Computed values

HISS gives the rhombohedral FrCrSe2(11-20) surface (space group R-3m, no. 166) (5.8 Å thick film) a magnetization M of 0.75 μB/atom. PBEsol gives the (11-20) surface of TlMnAsI6 (space group P312) (14.6 Å film) a magnetization M of 0.56 μB/atom. HSEsol gives the alpha-ferric oxide(11-20) surface (space group R-3c, no. 167) (9.4 Å thick film) a magnetization M of 1.80 μB/atom. PBEsol gives the rhombohedral NaCrSe2(11-20) surface (space group R3m, no. 160) (7.4 Å thick film) a magnetization M of 0.75 μB/atom.